Compound, Symmetry, System, Theory, Result
MnCuS4, P21/c, "double counting: fixed, bands: r2scan, kelvin: 600", "r2SCAN+DMFT at 600 K with a fixed double counting, paramagnetic", paramagnet's gap by DMFT 0.0 eV; paramagnet's largest lasting local moment along one axis by DMFT 3.48 μB; largest instantaneous local moment along one axis by DMFT 3.68 μB
CuPd3Ni4, P4/mmm, "u: 3.0, double counting: fixed, bands: pbesol, kelvin: 600", "PBEsol+DMFT at 600 K with U = 3 eV and a fixed double counting, paramagnetic", "paramagnet's gap by DMFT 0.0 eV; mass enhancement by DMFT 1.34; electronic heat capacity coefficient γ by DMFT, per formula unit 69.0 mJ/(mol K²); paramagnet's largest lasting local moment along one axis by DMFT 0.36 μB; largest instantaneous local moment along one axis by DMFT 1.09 μB"
Fe3MoSc2, R-3m, "double counting: fixed, bands: r2scan, kelvin: 600", "r2SCAN+DMFT at 600 K with a fixed double counting, paramagnetic", paramagnet's gap by DMFT 0.0 eV; paramagnet's largest lasting local moment along one axis by DMFT 0.70 μB; largest instantaneous local moment along one axis by DMFT 1.91 μB
Co2CrGe, Fm-3m, "u: 6.1, j: 0.35, double counting: fixed, bands: pbesol, kelvin: 600", "PBEsol+DMFT at 600 K with U = 6.1 eV, J = 0.35 eV and a fixed double counting, paramagnetic", "paramagnet's gap by DMFT 0.0 eV; mass enhancement by DMFT 1.81; electronic heat capacity coefficient γ by DMFT, per formula unit 45.9 mJ/(mol K²); paramagnet's largest lasting local moment along one axis by DMFT 1.12 μB; largest instantaneous local moment along one axis by DMFT 2.06 μB"